According to r²SCAN, an In atom (bonded to 5 O; 3.82 Å from the defect) at interstitial H (charge -1; as H on metal; nearest metals Zn at 1.6 Å, Ga at 1.9 Å, Zn at 2.7 Å, Zn at 3.0 Å and Zn at 3.6 Å) in InGaZnO$_{4}$ with an amorphous structure (remark: not checked against measurements; a learned potential made the glass; usually not the lowest form at this charge; without the cell's charged background, about 0.2 eV higher per unit of positive charge; with the core hole its sign may differ) has an initial-state In 1s binding-energy shift (relative to its element's mean in the defect-free film) of -0.45 eV and an initial-state In 1s binding-energy shift (relative to the same atom without the defect) of -0.04 eV.